Rh80Al20 as a non-crystalline solid, melt-quench model, fixed atomic positions; r2SCAN + Kubo-Greenwood on PBEsol geometries (remark: this method missed its lab check on glasses; one sample is partly crystalline; a learned potential made the glass); ρ_0 95.9 μΩ·cm
the gas-phase dissociative ionization e⁻ + WF5(NHtBu) → WF4(NHtBu) + F⁺ + 2 e⁻; PBE0-D3(BJ)//ωB97X-D3(BJ) (remark: not checked against measurements); thermochemical threshold E_th(0 K) 21.72 eV
Cl-covered Pt(111) at a coverage of 5.0 Cl atoms/nm², starting from the clean surface, reaction HCl(g) → Cl(surface) + 1/2 H2(g), lateral cell area of 0.80 nm²; r2SCAN+rVV10 (remark: this method missed its lab check; r2SCAN+rVV10's magnetism here may be an artefact); coverage-averaged reaction energy, 0 → this coverage -0.63 eV
gas-phase dissociation HfF(NMe2)⁻ → HfF⁻ + NMe2; ωB97M-V//ωB97X-D3(BJ) (remark: not checked against measurements); dissociation energy D_0 4.15 eV
N(CH3)3 adsorbed on Al3Sc(111) exposing both Al and Sc atoms; detailed balance with unit sticking on optB88-vdW//rev-vdW-DF2 (remark: the same calculation in rev-vdW-DF2 missed its lab check on binding energies); log10 of the desorption rate constant in s⁻¹ at 200 °C 5.9; log10 of the desorption rate constant in s⁻¹ at 300 °C 7.7; log10 of the desorption rate constant in s⁻¹ at 400 °C 8.9
formation of COOH* and H* from HCOOH* on the Ru(0001) slab with EtCp preadsorbed at a surface density of 1.9 nm⁻², simulation cell of 1.59 nm² in the surface plane; harmonic transition-state theory on r2SCAN+rVV10//rev-vdW-DF2 (remark: the same calculation in rev-vdW-DF2 missed its lab check on clean surfaces' barriers); log10(k_1/s⁻¹), forward step, T = 200 °C 11.9; log10(k_1/s⁻¹), forward step, T = 300 °C 12.1; log10(k_1/s⁻¹), forward step, T = 400 °C 12.2; log10 of the reverse rate constant in s⁻¹ at 300 °C, per site at unit coverages 3.2
the gas-phase ion-pair formation e⁻ + Ru(allyl)2(cod) → Ru(allyl)(cod)⁺ + allyl⁻ + e⁻, cod: 1,5-cyclooctadiene; B2GP-PLYP-D3(BJ)//ωB97X-D3(BJ) (remark: not checked against measurements); thermochemical threshold E_th(0 K) 8.51 eV
amorphous InGaZnO4 (cooled at 270 K/ps), Ga atom (neighbours O at 1.77, 1.85, 1.89 and 1.91 Å; nearest metal Ga at 2.98 Å; 2.09 Å from the defect) at an O vacancy (charge +2; the missing O was bonded to 1 In and 2 Ga; nearest metals Ga at 1.6 Å, Ga at 2.1 Å, In at 2.3 Å, In at 3.3 Å and Zn at 3.6 Å); HSE06 on r2SCAN geometries (remark: such values missed their lab check; a learned potential made the glass; includes a lasting rearrangement of the glass); quadrupole interaction constant C_Q of the ⁷¹Ga nucleus -29.9 MHz; electric field gradient asymmetry parameter 0.66
Sc-doped layered hexagonal AlN (8.33% of cation sites, layers held flat), -2% biaxial strain relative to the wurtzite phase's (0001) plane, one Al44Sc4N48 SQS cell; r2SCAN+rVV10 (remark: not checked against measurements); a-axis lattice constant 3.079 Å; c-axis length 4.530 Å
H-covered In0.5Ga0.5P(001)-2×2, reaction GaCH3(g) + H* → GaH(CH3)* (insertion in a surface bond) at a surface P atom, one H on each dimer, 1.28 nm² cell; transition-state theory on HSE06-D3(BJ)//r2SCAN+rVV10 (remark: not checked against measurements; one random arrangement of the alloy); common logarithm of the barrier-crossing frequency per free site, in s⁻¹, from the gas at 1 Torr and 400 °C 4.0; common logarithm of the barrier-crossing frequency per free site, in s⁻¹, from the gas at 1 Torr and 550 °C 3.7; common logarithm of the barrier-crossing frequency per free site, in s⁻¹, from the gas at 1 Torr and 700 °C 3.6; log10 of the rate constant in s⁻¹ from the adsorbed state at 400 °C 8.0; log10 of the rate constant in s⁻¹ from the adsorbed state at 550 °C 8.8; log10 of the rate constant in s⁻¹ from the adsorbed state at 700 °C 9.3
monoclinic HfO2 [P21/c], Mo on Hf's site, charge +1, spin 1/2, about C1 symmetry, nucleus: O with 1 Mo at 2.05 Å and 3 Hf at 2.18 to 2.29 Å, 2.05 Å from the atom with the most spin; HSE06; isotropic part of the ¹⁷O hyperfine tensor 0.81 MHz; anisotropic part b of the ¹⁷O hyperfine interaction (A∥ = a_iso + 2b) -3.77 MHz; ¹⁷O quadrupole coupling constant -2.72 MHz; asymmetry parameter η 0.73; site spin magnetisation (Voronoi-cell integration) 0.018 electrons; p-orbital spin population in the atom's PAW sphere 0.002 electrons
zircon-type hafnium silicate, V(Si)–H(i), charge -3, C1 but nearly Cs symmetry, atom: the defect's H, with 1 O as neighbours; r2SCAN; ω_E (stiffest axis, all other atoms clamped) 3330 cm⁻¹; middle principal Einstein frequency of the atom with the rest of the lattice held fixed 1025 cm⁻¹; single-atom vibrational frequency in the softest direction with all other atoms frozen 480 cm⁻¹
amorphous In-Ga-Zn oxide (In:Ga:Zn = 3:1:2), Ga atom (neighbours O at 1.80, 1.85 and 1.87 Å; nearest metal Zn at 2.78 Å; 1.67 Å from the defect) with the most spin in its sphere at an O vacancy (charge +1; the missing O was bonded to 2 In and 1 Ga; nearest metals Ga at 1.7 Å, In at 2.2 Å, In at 2.4 Å, Ga at 3.2 Å and Zn at 3.4 Å); HSE06 on r2SCAN geometries (remark: not checked against measurements; a learned potential made the glass; it may ionize in a larger cell; this method's Ga and In couplings were 30 to 70% too small in two measured radicals; the isotropic part lacks core polarization; this form is never the stable one in HSE06); A_iso(⁶⁹Ga) 1227 MHz; ⁶⁹Ga hyperfine tensor eigenvalue closest to zero 1165 MHz; ⁶⁹Ga HFC tensor principal value of intermediate magnitude 1169 MHz; principal value of A(⁶⁹Ga) with the largest magnitude 1346 MHz
the aqueous equilibrium [MoO4]²⁻ + C4H6O6 ⇌ [MoO2(C4H3O6)(OH)(H2O)]²⁻, ligand, in any protonation state: L-tartrate; LC-ωPBE-D3(BJ)/SMD//B3LYP-D4 with no outer waters (remark: not checked against measurements, and ωB97M-V/SMD's mean absolute error on binding constants is 8.1 log units); log K value for the reaction at 25 °C 10.3
a-In–Ga–Zn–O with cation ratio In:Ga:Zn = 1:1:2, O atom (bonded to 2 Ga and 1 Zn; 2.60 Å from the defect) at an O vacancy holding one H (charge +1; as H on metal; the missing O was bonded to 2 Ga and 1 Zn; nearest metals Ga at 1.8 Å, Ga at 2.1 Å, Ga at 3.2 Å, Zn at 3.4 Å and Zn at 3.4 Å); r2SCAN (remark: not checked against measurements; a learned potential made the glass; includes a lasting rearrangement of the glass; without the cell's charged background, about 0.2 eV higher per unit of positive charge; with the core hole its sign may differ); initial-state O 1s core-level shift (CLS) from the mean O binding energy in the defect-free film 0.32 eV; initial-state O 1s core-level shift (CLS) from the same atom's binding energy in the pristine structure 0.01 eV
isolated Hf atom on defective free-standing ML 1H-TaS2 (one V_S, upper S sublayer); RPBE on rev-vdW-DF2 geometries (remark: not checked against measurements); ΔE‡ for downward passage through the sheet, relative to the landing site on the upper face 2.13 eV; through-sheet diffusion barrier from below, starting at the landing site 1.87 eV
O-deficient, N-doped monoclinic ZrO2 (P21/c), 6.25% of anion sites holding N and 3.12% of O sites empty for charge neutrality, σ = 0, Zr32O58N4 supercell; r2SCAN+rVV10; average Born effective charge of Zr 5.23 e; average Born effective charge of O -2.66 e; average Born effective charge of N -3.24 e
bare Ru(0001) versus methylated amorphous SiO2 (a model of SiOCH), with 2.8 Si-CH3 and 1.4 OH per nm², initial uptake of tricarbonyl(trimethylenemethane)ruthenium after the inhibitor 1-hexyne (100 Pa; a layer with a one-molecule gap in each cell wherever it stays), precursor at 10 Pa; transition-state theory on r2SCAN+rVV10 (no better than guessing on published processes) (remark: this method missed its lab check on sticking probabilities; first steps on ideal surfaces, not a film's selectivity; one patch of a glass that a learned potential made; the limits are for a further step that takes 1 s or no time; the slab may have a lower form; this approach missed its lab check on selectivity; uptake on Ru(0001) is rough; uptake on SiOCH may be too low); lower bound on the orders of magnitude by which uptake is faster on Ru(0001) than on SiOCH at 250 °C -14.2; lower bound on the orders of magnitude by which uptake is faster on Ru(0001) than on SiOCH at 350 °C -12.0; log10(uptake rate on Ru(0001) / uptake rate on SiOCH) at 250 °C, upper limit -12.8; log10(uptake rate on Ru(0001) / uptake rate on SiOCH) at 350 °C, upper limit -8.7
the gas-phase abstraction GeH4 + CH3 → GeH3 + CH4; r2SCAN-D4//ωB97X-D3(BJ) (remark: the same calculation in ωB97M-V missed its lab check on activation energies); ΔH‡(298 K) relative to separated reactants on the doublet surface 10.2 kJ/mol
gaseous BMe2(NH3), name: amminedimethylboron; CCSD(T)//ωB97X-D3(BJ) (remark: not checked against measurements; the ion is at best metastable; a dipole-bound anion wouldn't show in this basis); adiabatic EA (anion relaxes to weakly associated fragments) -0.38 eV
the product complex of the gas-phase abstraction TiBr4 + H → TiBr3 + HBr, doublet; ωB97X-D3(BJ); molar entropy at 298 K and 1 bar referenced to the isolated reactants -63.2 J/(mol K); Hirshfeld charge of the first reactant fragment -0.14 e; net spin population on the first reactant fragment 0.99
Ti at the Σ7 (321)[-111] symmetric tilt grain boundary in bcc Mo, 1.08 solute atoms per nm²; r2SCAN (remark: this method missed its lab check; the solute's site lies off the boundary plane); minimum segregation energy over all sites, relative to the most stable bulk Mo site (negative if bound) 0.01 eV
adsorbate-free Ir(111), surface Ir atom (bonded to 9 Ir, and to O of the adsorbate; 0.1 Å above the adsorbate-free surface's top heavy atom; one of 3 alike) beside intact adsorbed O3, adsorbed at a surface density of 0.98 × 10¹⁴ per cm²; PBEsol ΔSCF on r2SCAN+rVV10 geometries (remark: at best metastable, as a reacted form is lower); Ir 4f7/2 BE (vs. E_F, one-point calibration to experiment) 60.83 eV; ΔBE(Ir 4f7/2) vs. the substrate peak 0.02 eV
Gd–Ga co-doped polar o-phase Hf0.5Zr0.5O2 (Pca2_1) with Gd on 6.25% and Ga on 6.25% of cation sites, compensated by vacancies on 3.12% of O sites, 0 GPa, Hf14Zr14Gd2Ga2O62 quasirandom supercell, single configuration, single domain, 1-axis on the long axis, 3-axis on the polarization vector as defined from cubic fluorite; r2SCAN (remark: not checked against measurements); piezoelectric coefficient d33 -2.5 pm/V; piezoelectric coefficient d31 -2.7 pm/V; piezoelectric coefficient d32 -2.0 pm/V; piezoelectric coefficient d15 -1.4 pm/V; piezoelectric coefficient d24 8.2 pm/V; d33,f of a substrate-clamped film along the c axis -3.91 pm/V